Simulation summary

- SnSi11 (space group P3m1, #156): MACE-MPA-0 (machine-learned potential) bulk modulus K 80 GPa
- In2AuSb2 (space group P-1, #2): PET-OMAD-S (machine-learned potential) bulk modulus K 57 GPa
- NbLuO4 (space group Pmc2_1, #26): MACE-MPA-0 (machine-learned potential) bulk modulus K 136 GPa
- PtHf (space group Pm-3m, #221), same cell size and shape as HfRu: PBEsol bulk modulus K 275 GPa